Simulation summary

Crystal; System; Functional; Shortest nonbonded distance from adsorbate Cl to surface Si [Å]; Largest change in Si-Cl bond length on adsorption [Å]
SiMe3Cl adsorbed on α-quartz SiO2(0001) with 9.7 F per nm²; coverage 0.70 per nm², intact; r2SCAN+rVV10; 3.58; 0.010